FeAl (P4/mmm) by DFT-r2SCAN → bulk modulus 141 GPa [experiment: FeAl (Pm-3m): bulk modulus = 138 GPa (298 K, isothermal)]
Ba3Si4P6 (P21/m, no. 11) by DFT-r2SCAN → bulk modulus 55 GPa
Cu3Ti2 (I4/mmm, no. 139) by DFT-r2SCAN → bulk modulus 147 GPa
ThCN (C2/m, no. 12) by DFT-r2SCAN → bulk modulus 106 GPa
Hf2TiO6 (Pbcn) by DFT-r2SCAN → bulk modulus 170 GPa
ZnRu2W (Fm-3m, no. 225) by DFT-r2SCAN → bulk modulus 282 GPa
VTiO3 (R3c, no. 161) by DFT-r2SCAN → bulk modulus 213 GPa
NbVO4 (P21/c) by r²SCAN+U → bulk modulus 219 GPa